First-principles data

At the HSE06 level, interstitial H near the interface of SiO2 on the polar faces of 4H-SiC (7.0 Å into the 4H-SiC from interface 2, the C face, (000-1), of 4H-SiC against SiO2, bonded to 1 C + 1 Si at charge +1, bonded to 4 Si at charge -1) (remark: one site in one model; a metastable level; this method missed its lab check; includes rebonding) shows a vertical level above valence band of 4H-SiC (charge 0 to +1) of -0.20 eV, a relaxation energy after the vertical transition (charge 0 to +1) of 2.69 eV and a mass-weighted displacement ΔQ between the charge states (+1/0) of 3.3 amu^½ Å.